Simulation summary

FeTaTe$_{3}$ (P2$_{1}$/m, #11) by DFT (LDA) -> magnetic moment 0.39 μB per atom
Li3CeBi2 (P-3m1), under biaxial strain of +1.5% in the (10-10) plane by DFT (LDA) -> magnetic moment 0.16 μB per atom
Fe$_{2}$Ni$_{3}$Ag (P4/mmm, #123) by DFT-PBEsol -> magnetic moment 1.14 μB per atom
GdYBi (I4/mmm) by DFT-r2SCAN -> magnetic moment 2.86 μB per atom